First-principles data

We ran GLLB-SC on Cd$_{2}$ZnCl$_{6}$ (No. 164) (uniaxial [11$\bar{2}$0] strain of +3%) and found that its electron effective mass is 0.43 m₀.
We ran PBE+D3(BJ) on ordered Hf$_{0.5}$Zr$_{0.5}$S$_{2}$ (No. 164) ((0001)-plane biaxial strain: +2.4%, cell clamped out of plane) and found that its electron effective mass is 0.79 m₀.
We ran vdW-DF-cx on InBNAs (No. 187) (remark: doubtful) and found that its electron effective mass is 0.19 m₀.
When CsCl-type caesium auride (No. 221) (uniaxial [001] strain of +2.4%) is calculated with r2SCAN+D3(BJ) (remark: doubtful), the electron effective mass is 0.26 m₀.